Computed values

Crystal, Space group, Functional, Absorption of a small sphere in water (400 to 700 nm) [μm²/μm³], Absorption of a small sphere in water (700 to 1350 nm) [μm²/μm³]
Sr2ZnGa3Al4, P-4m2, r²SCAN, 9.2, 5.5